Calculations on tetragonal Ti4PdS8 (space group No. 119) with HSE06 yield a calculated Eg^dir of 0.177 eV.
With HISS, we obtain for Cs2WO2F4 (space group C2/m) a calculated Eg^dir of 5.132 eV.